Simulation summary

We ran ωB97M-V/SMD//B3LYP-D4 on the fifth transition state in the aqueous oxidation of the Ge-Si bond of Ge(OH)3-SiH3 (a cluster model of SiGe) by H2O2 (3 further explicit waters, etchant at 1 mol/L, multistep oxidation; at this point: Ge-O forms, O-O breaks and H transfer) and found that its net atomic charge of the germanium centre from intrinsic atomic orbitals is 0.99 e, its partial charge on the leaving silicon from intrinsic atomic orbital analysis is 1.03 e and its Wiberg bond index of the forming Ge–O bond is 0.45.

When the third intermediate in the aqueous oxidation of the Ge-Sn bond of GeF3-SnH3 (a cluster model of GeSn) by H2O2 (3 further explicit waters, etchant at 1 mol/L, multistep oxidation; at this point: with the bond broken and nothing in its place) is calculated with ωB97M-V/SMD//B3LYP-D4, the net atomic charge of the germanium centre from intrinsic atomic orbitals is 1.01 e and the partial charge on the leaving tin from intrinsic atomic orbital analysis is 1.10 e.

When the third transition state in the aqueous oxidation of the Ge-S bond of GeH2(OH)-SGeH3 (a cluster model of GeS2) by Br2 (3 further explicit waters, etchant at 1 mol/L, multistep oxidation; at this point: H transfer) is calculated with ωB97M-V/SMD//B3LYP-D4, the net atomic charge of the germanium centre from intrinsic atomic orbitals is 1.18 e and the partial charge on the leaving sulfur from intrinsic atomic orbital analysis is -0.27 e.

When the transition state in the aqueous cleavage of the Ge-Si bond of Ge(GeH3)2(OH)-SiH3 (a cluster model of SiGe) by HF (3 further explicit waters, etchant at 1 mol/L, direct path with no adduct; at this point: Ge-F forms, Ge-Si breaks and 2 H transfers) is calculated with ωB97M-V/SMD//B3LYP-D4, the net atomic charge of the germanium centre from intrinsic atomic orbitals is 0.92 e, the partial charge on the leaving silicon from intrinsic atomic orbital analysis is -0.23 e and the Wiberg bond index of the forming Ge–F bond is 0.57.